First-principles data

Within HSE, Rh4Ni2In2BC (space group #139) (remark: doubtful: the average over energy may be far from the value at the Fermi level itself, and can even change the other way) is found to have a N(E) within ~0.4 eV of EF of 0.284 states/eV per atom.
Within GGA-PBEsol, a KNaPdSe2(110) slab (space group #36) (7.1 Å thick film) is found to have an average nearest-neighbor distance of 2.646 Å, a film thickness measured between the outermost atomic centers of 6.220 Å and a minimum nearest-neighbour distance of 2.362 Å.
a PdNiIn3(10-10) slab (space group #164) (11.5 Å thick film) was studied in PET-OMat-S (machine-learned potential), where its surface energy γ equals 0.99 J/m2.
V4Cr2Mn3 (space group P-3m1) was studied in HSE, where its computed Eg equals 0.00 eV.
Within rev-vdW-DF2, a neutral vacancy on the Zr sublattice (site 1 of 3) in HfZr3NbN5 (space group #160) (calculated in a cell of 30 atoms) is found to have a N(E) within ~0.4 eV of EF of 0.325 states/eV per atom.
Within r²SCAN, V8Pd (space group #139) is found to have a N(E) within ~0.4 eV of EF of 1.086 states/eV per atom.
Substitutional Co on the Ni site in Ti3NiS6 (space group #163) (substituted fraction x = 1/4) was studied in r²SCAN, where its N(E) within ~0.4 eV of EF equals 0.461 states/eV per atom.
Neutral C at an interstitial site in Ti4CuSe8 (space group #119) (calculated in a cell of 26 atoms) was studied in r²SCAN, where its maximum change in position of a host atom equals 0.997 Å.
Zn substituting for Ga in Pd5GaP (space group P4/mmm) (1 in 4) was studied in BEEF-vdW, where its substitution energy equals 0.37 eV.
The (110) surface of AgCu2 (space group I4/mmm) (9.6 Å film) was studied in EAM (force field), where its surface energy γ equals 1.15 J/m2.
Cu2ZnI4 (space group #121) was studied in r2SCAN+D3(BJ)-ATM, where its CBM effective mass equals 0.27 m_e.
Neutral Li at an interstitial site in TaSn2SSe5 (space group #8) (vs. pure elements, 27 atoms/cell) was studied in r2SCAN+rVV10 (remark: doubtful: it includes the strain energy of another functional's geometry), where its formation enthalpy equals -1.92 eV.